Calculated properties

Calculations on migration of the N interstitial in vanadium aluminum carbide (P63/mmc) (fast-diffusion direction, parallel to the (001) plane) with r2SCAN+rVV10 + harmonic transition-state theory on rescaled r2SCAN geometries and vibrations (remark: not checked against measurements; one saddle of the network is mostly a move of host atoms, with an assumed prefactor; most of the impurity would be trapped at vacancies, so a measured diffusivity would be lower) yield a log₁₀[D(100 °C)/(m² s⁻¹)] of -33.5, a log₁₀[D(400 °C)/(m² s⁻¹)] of -21.2, a log₁₀[D(800 °C)/(m² s⁻¹)] of -15.5, an Arrhenius activation energy E_a of diffusion at 400 °C of 2.05 eV and a log10 of the diffusion pre-exponential factor D_0 (m²/s) at 400 °C of -5.9. With rev-vdW-DF2, we obtain for an ordered monolayer of the thiol C6H6S (R-SH → RS* + ½ H2, R = phenyl) on clean RuAl(110) (grafting density 3.19 molecules/nm², 2 per simulation cell) (remark: not checked against measurements; r2SCAN+rVV10's magnetism here may be an artefact) a φ (uncoated substrate) of 4.95 eV. With hybrid DFT (HSE06), we obtain for Pt on Si's site next to interstitial O in diamond cubic Si (Fd-3m) (net spin 0 μB at charge 0 and 1 μB at charge -1) a (0/-) level relative to the valence band maximum of 0.93 eV and a (0/-) level's depth below the conduction band minimum of 0.21 eV. Calculations on a C atom (bonded to 3 H and N; one of 6 alike) of intact adsorbed Al(NMe2)3 on clean Mo(110) (adsorption density 0.89 nm⁻²) with PBEsol ΔSCF on r2SCAN+rVV10 geometries (remark: not checked against measurements) yield a core-level C 1s binding-energy shift (relative to C bonded to 3 H and N in gaseous Al(NMe2)3, after adding the adsorbate-free surface's work function) of -0.74 eV. Calculations on wurtzite-type GaN with lithium substituted on 4.17% and hafnium on 8.33% of the cation sites (zero external stress, single Ga42Hf4Li2N48 SQS cell, concerted ferroelectric switching via layered hexagonal geometry) with DFT (r2SCAN) (remark: not checked against measurements) yield a polarisation switching barrier of 374.5 meV per formula unit, an E_reversed − E_initial (dopants fixed in place) of -0.2 meV per formula unit and a half the switched polarization along c of 129.0 μC/cm2. With hybrid DFT (HSE06), we obtain for C_O-H complex near the a-Al2O3/a-InGa3Zn2O8 interface (a-InGa3Zn2O8 side of interface 1, d = 1.8 Å) (remark: one site in one model; this method missed its lab check) an isotropic C-13 hyperfine coupling of the atom with the most spin at charge state +2 of 60.5 MHz. With DFT (r2SCAN), we obtain for substitutional N adjacent to substitutional Al (N_{Ge}–Al_{Ge}) in germanium-I (at the measured lattice, charge -2, Cs symmetry, atom: the defect's Al, with 1 N and 3 Ge as neighbours) (remark: the cell may be too small) a largest eigenvalue of the on-site force-constant matrix (all other atoms held fixed) of 15.6 eV/Å², a second-largest eigenvalue of the single-atom Hessian (all other atoms frozen) of 8.42 eV/Å² and a lowest eigenvalue of the single-atom Hessian (all other atoms frozen) of 7.29 eV/Å². Calculations on Sr on Ga's site in β-Ga2O3 (C2/m) (on the Ga site with 6 O neighbours at a mean 2.00 Å, net spin 2 μB at charge +1 and 1 μB at charge 0, in a metastable form at charge 0) with HISS (remark: the same atoms are lower as another defect; such values missed their lab check) yield a Franck–Condon energy E_FC in final charge state +1, from the ground-state geometry of initial charge state 0 of 1.28 eV, a S (q = +1, from the q = 0 geometry) of 38, a ħΩ (charge +1, +1/0 configuration coordinate) of 29 meV, a Franck–Condon energy E_FC in final charge state 0, from the ground-state geometry of initial charge state +1 of 1.50 eV, a S (q = 0, from the q = +1 geometry) of 38 and a ħΩ (charge 0, +1/0 configuration coordinate) of 35 meV. Calculations on one N2 molecule in amorphous GeSe (at one cell's lowest site, centred 2.22 Å from the nearest atom of the undisturbed glass, closest contact N to Ge 2.95 Å, at rest) with r2SCAN+rVV10 (remark: a learned potential made the glass; bonds of the glass change) yield a molecular Bader charge of -0.11 e, an internuclear distance of the molecule's bond of 1.116 Å, a maximum displacement d_max of any glass atom of 1.04 Å, a ΔE_strain of the amorphous host of 0.32 eV and a strain energy not recovered on removing the gas of 0.09 eV. Calculations on rs-Zn0.67Mg0.33O with 4.17% Si and 4.17% charge-compensating vacancies on the cation sites (fully relaxed, single Zn28Mg16Si2O48 SQS) with r2SCAN+rVV10 yield a cell volume normalized per cation site of 18.75 Å^3. Calculations on W on Al's site in wurtzite AlN (P63mc) (charge +2, spin 1/2, about Cs symmetry, nucleus: Al with 4 N at 1.85 to 1.94 Å, 3.21 Å from the atom with the most spin, mean of 2 alike) with r2SCAN on HSE06 geometries (remark: the isotropic part lacks core polarization) yield an isotropic component of the aluminum-27 hyperfine interaction of 26.1 MHz and a ²⁷Al anisotropic hyperfine constant b (A∥ = a + 2b) of 2.27 MHz. Calculations on B occupying a lattice site of Si with additional H near the interface between a film of SiO2 and its Si(001) substrate (z = 0.6 Å into Si, with z = 0 at interface 1) with DFT (r2SCAN) (remark: one site in one model; this method missed its lab check) yield a d(Si-H), q = 0 of 1.487 Å, a harmonic wavenumber of the Si-H stretching vibration for charge state 0 of 2182 1/cm, a Si-H stretching-mode wavenumber including anharmonicity, charge state 0 of 2107 1/cm, a harmonic Si-D bond-stretching wavenumber, charge state q = 0 of 1570 1/cm and an anharmonic Si–D stretching-mode wavenumber (q = 0) of 1531 1/cm. With HSE06-D3(BJ)//r2SCAN+rVV10, we obtain for the reaction O-H* + Ti(OiPr)4 → O-Ti(OiPr)3* + iPrOH (first ligand exchange) on hydroxylated monoclinic HfO2(-111), with 2.3 terminal OH, 2.3 bridging OH and 2.3 H2O per nm² (1.31 nm² cell) (remark: not checked against measurements; includes a rearrangement after desorption) a ΔE_des of the gaseous product of -0.11 eV. Calculations on a silicon vacancy close to the Si(001)/Si2N2O interface (5.2 Å into the Si from interface 1, at a site bonded to 4 Si) with hybrid DFT (HSE06) (remark: one site in one model) yield a M_tot (spin) for charge state -2 of 0.00 μ_B and a smallest Si-Si interatomic distance across the vacant site (charge state -2) of 2.56 Å. With r2SCAN+rVV10//rev-vdW-DF2, we obtain for surface-bound AlHI on aluminum-terminated NiAl(100) (remark: the same calculation in rev-vdW-DF2 missed its lab check; some starts fell apart, so it may be short-lived) an energy of formation from Al(s) and HI(g) of -2.62 eV. With DD-PBE0 on HSE06 geometries, we obtain for Li on Mg's site in MgO (Fm-3m) (charge 0, spin 1/2, about C4v symmetry, nucleus: Mg with 6 O at 2.01 to 2.21 Å, 2.21 Å from the atom with the most spin) (remark: HSE06, which gave the structure, may spread the hole too far; the isotropic part lacks core polarization) an A_iso(²⁵Mg) of 6.29 MHz and an axial component b of the ²⁵Mg hyperfine tensor (A_∥ = A_iso + 2b) of -0.80 MHz. Calculations on V_Ga in gallium antimonide-I (net charge -3 e) with DFT (PBEsol) (remark: from a small supercell, whose images affect the defect strongly; a lower structure may have been missed; this charge state may not be the stable one) yield a distance from the vacancy site to its 4 nearest Sb neighbors of 2.27 Å. Calculations on a complex of one oxygen vacancy and 2 hydrogen atoms near the interface of orthorhombic-phase Hf0.5Zr0.5O2(100) on amorphous SiO2 (within orthorhombic-phase Hf0.5Zr0.5O2 at a distance of 1.8 Å from interface 1) with HISS (remark: one site in one model; the defect moves or rebonds away from this site; a nearby site is lower; a lower state of another sort isn't counted; not checked against measurements) yield a binding energy against dissociation into 2 free H atoms (positive = bound), with charge +2 conserved of 2.31 eV. Calculations on a surface O atom (bonded to H and 3 La; donating an H bond to Br; 0.4 Å above the adsorbate-free surface's top heavy atom) beside reacted HBr (split into Br (on La) and H (on O)) on pristine hexagonal La2O3(0001) (adsorption density 0.83 nm⁻²) with PBEsol ΔSCF on r2SCAN+rVV10 geometries (remark: its lab check passed, but had no case like this; other products may be lower; a little less sure, as it converged slowly) yield an O 1s BE (vs. E_vac of the adsorbate-free surface, one-point calibration to experiment) of 535.68 eV. Calculations on the band of the symmetric C-H stretch of CH3 bonded to N (6 modes per cell) at the reacting site before the step O-Mo(NMe2)3* → O-MoH(NMe2)2* + MeN=CH2 (earlier: Mo(NMe2)4 binds at O-H and loses NMe2 as HNMe2) on hydroxylated (101) face of α-cristobalite SiO2 with 4.9 OH nm⁻² present as single silanols (slab model with a cell area of 1.6 nm²) with r2SCAN+rVV10 (remark: such values missed their lab check in r2SCAN+rVV10) yield an intensity-weighted band centre (harmonic) of 2958 1/cm, a Morse-corrected vibrational frequency of 2822 1/cm and a harmonic wavenumber with deuterium substituted for hydrogen of 2124 1/cm. Calculations on Co substituting for Ti at the coincidence interface of C54 TiSi2(001) with Ti-terminated TiN(111) (lowest-energy site, 1 solute per 1.38 nm², 7:19 surface-cell match, 4.2° rotation, TiN strained -3.1% and -3.6%, a < b < c setting) with DFT (r2SCAN) (remark: an idealized interface, with no sites tried inside the TiN; the host has moments that may be an artifact; the interface was relaxed in a higher electronic state) yield a distance from the Co solute to the nearest Si atom of 2.29 Å, a distance from the Co solute to the nearest Ti atom of 2.94 Å, a Q_Bader(Co solute) of -0.79 e, a Hirshfeld magnetic moment of the Co solute of 0.02 μ_B and a Co solute Voronoi volume of 12.9 Å^3. Calculations on the neutral complex [Pt(SO4)(OH)2(H2O)3] in water (octahedral, singlet, ligand bound by 1 sulfuryl O; ligand, in any protonation state: sulfate) with ωB97M-V/SMD//B3LYP-D4 with no outer waters yield a Pt IAO atomic charge of 1.73 e, a net charge on the SO4 ligand from IAO population analysis of -1.38 e, an average IAO charge per hydroxide ligand of -0.45 e, an average net charge per water ligand from IAO population analysis of 0.18 e and a partial charge on the most positive H atom from intrinsic atomic orbital analysis of 0.463 e. With r2SCAN+rVV10 with HSE06 band edges + a hydrogenic model with r2SCAN's band mass, we obtain for Ta on Pb's site in rock-salt PbSe (Fm-3m) (in the growth that favours it most, with chemical potentials relative to the elements of -0.4 eV for Ta and 0 eV for Pb) (remark: not checked against measurements) a defect formation energy at the valence band maximum (q = +2) of 0.24 eV, a defect formation energy at the valence band maximum (q = +1) of 0.96 eV and a defect formation energy at the valence band maximum (q = 0) of 1.68 eV. With transition-state theory on rev-vdW-DF2//r2SCAN+rVV10, we obtain for the reaction O-GaCl2* + H2O → O-GaCl(OH)* + HCl (co-reactant's ligand exchange; following O-H* + GaCl3 → O-GaCl2* + HCl; the grafted Ga is bonded to one O and one OH of the surface) on hydroxylated rutile SnO2(110) with 4.7 terminal and 4.7 bridging OH groups per nm² (1.29 nm² simulation cell) (remark: r2SCAN+rVV10 missed its lab check on barriers; sensitive to the slab's thickness; the products lie above the transition state) a log k (base 10, s⁻¹) referenced to the adsorbed state, T = 300 °C of 5.9 and a log k (base 10, s⁻¹) referenced to the adsorbed state, T = 400 °C of 7.0. Calculations on a Si vacancy near the interface of SiO2 on 4H-SiC(11-20) (0.7 Å into the 4H-SiC from interface 1, at a site bonded to 3 C + 1 O) with HISS (remark: one site in one model; a metastable level in HSE06; the defect moves or rebonds away from this site; includes a wider rearrangement of the stack; the same calculation in HSE06 missed its lab check) yield a +1/0 trap level above the valence band edge of 4H-SiC of 3.57 eV. Calculations on interfacial Co at coincident Rh(111)/Ti(0001) (minimum-energy site, one solute / 1.00 nm², 16:13 surface supercell match, θ = 13.9°, Ti strains 1.6% and 1.6%) with DFT (r2SCAN) (remark: an idealized interface, with no sites tried inside the Ti; a lower structure may exist) yield a distance from the Co solute to the nearest Rh atom of 2.61 Å, a Q_Bader(Co solute) of 0.46 e, a Hirshfeld magnetic moment of the Co solute of 2.13 μ_B and a Co solute Voronoi volume of 13.4 Å^3. With RPBE//rev-vdW-DF2, we obtain for adsorbed CH3CHOH on Me-amd-precovered (3.1 nm⁻²) Ru(0001) (1.59 nm² cell, Me-amd: N,N'-dimethylacetamidinate) (remark: the same calculation in rev-vdW-DF2 missed its lab check on clean surfaces) a reaction energy to form it from the gases CH4, H2O and H2 of 4.20 eV. With DFT (r2SCAN), we obtain for an O atom (neighbours Ga at 1.88 Å (which has 4 O), Ga at 1.92 Å (4 O), Ga at 1.95 Å (5 O); 2.45 Å from the defect) at an O vacancy holding one H (charge -1; as H on metal; the missing O was bonded to 2 Ga and 1 Zn; nearest metals Ga at 1.3 Å, Ga at 1.7 Å, Zn at 2.1 Å, Ga at 3.0 Å and Ga at 3.5 Å) in amorphous In-Ga-Zn oxide (In:Ga:Zn = 1:4:1) (remark: such values missed their lab check; a learned potential made the glass; metals trap two of the electrons, and in HSE06 such forms are almost never as stable as charge +1) a ¹⁷O quadrupolar coupling constant C_Q of 5.91 MHz and an EFG asymmetry parameter η of 0.35. With G0W0@ωB97X-D3(BJ)//ωB97X-D3(BJ), we obtain for gaseous Pd(CO)2 (name: dicarbonylpalladium) (remark: not checked against measurements) an electron binding energy of occupied level 1, numbered downward from the highest with degenerate levels taken together of 8.4 eV, an electron binding energy of occupied level 2, numbered downward from the highest with degenerate levels taken together of 9.1 eV, an electron binding energy of occupied level 3, numbered downward from the highest with degenerate levels taken together of 9.8 eV, an electron binding energy of occupied level 4, numbered downward from the highest with degenerate levels taken together of 14.8 eV, an electron binding energy of occupied level 5, numbered downward from the highest with degenerate levels taken together of 16.7 eV and an electron binding energy of occupied level 6, numbered downward from the highest with degenerate levels taken together of 19.6 eV. With HISS, we obtain for Y on C's site in C (Fd-3m) (net spin 0 μB at charge +1 and 1 μB at charge 0) (remark: the spin is unsure; may be a broken-symmetry spin state) a mass-weighted lattice relaxation ΔQ between the +1 and 0 charge states of 0.32 amu^½ Å and a maximum ionic displacement between the +1 and 0 charge states of 0.04 Å. Calculations on the gas-phase reaction Pt(acac)2 + SiH2Cl2 → Pt(SiHCl2)(acac) + Hacac (Hacac: acetylacetone (enol), acac: acetylacetonate) with transition-state theory with Eckart tunneling on PBE0-D3(BJ)//ωB97X-D3(BJ) (remark: not checked against measurements) yield a log10 of the bimolecular rate constant in cm³/(molecule·s) at 100 °C (high-pressure limit) of -27.5, a log10 of the bimolecular rate constant in cm³/(molecule·s) at 200 °C (high-pressure limit) of -24.7, a log10 of the bimolecular rate constant in cm³/(molecule·s) at 300 °C (high-pressure limit) of -22.9 and a log10 of the bimolecular rate constant in cm³/(molecule·s) at 400 °C (high-pressure limit) of -21.5. Calculations on the reaction Zn* + TMEDA(g) → Zn(TMEDA)* (TMEDA = tetramethylethylenediamine) at the added Zn atom (originally bonded to 5 F) on ZnF2(110) surface with one added formula unit of ZnF2 (in-plane supercell area: 1.65 nm2) with r2SCAN+rVV10 (remark: not checked against measurements) yield a reaction energy for uptake of the ligand of -2.57 eV.